Calculated properties

Crystal & Space group & Case & Theory & Result \\
\hline
Hf4ZrN5 & Immm & +1.5% biaxial strain in the (001) plane & GGA-PBEsol & atomic volume 12 Å³ per atom \\
HfZr$_{2}$Ti$_{2}$N$_{5}$ & I4/mmm & ε$_{biax}$ = -1.2% in the (110) plane & SevenNet-0 (machine-learned potential) & energy difference ΔE with respect to the unstrained lattice 6.513 meV atom⁻¹; mean in-plane stress σ$_{∥}$ (positive = tensile) -7.979 GPa \\